First-principles data

When Sc3AsS2 (P-3m1) is calculated with DFT-PBEsol, the density of states within about 0.4 eV of the Fermi energy is 0.424 states/eV per atom.
We ran DFT-r2SCAN on Hf4Ta2NbC7 (C2/m) and found that its density of states within about 0.4 eV of the Fermi energy is 0.241 states/eV per atom and its enthalpy of mixing ΔH_mix from the C2/m end members Hf4Nb3C7 and Hf4Ta3C7 is -1.151 meV/atom.